First-principles data

GW (G0W0 from r²SCAN) gives ordered Mg0.75Zn0.25O (space group Cmmm) a calculated band gap of 6.4 eV.

HSE06 hybrid DFT gives K2TcOCl5 (space group Pnma) a calculated band gap of 2.3 eV.

r2SCAN meta-GGA predicts that EuSeO3 (space group Pnma) has a site moments (Eu) of 6.76 μB.

HSE06 hybrid DFT gives V2Te3 (space group C2/m) a calculated band gap of 0.0 eV.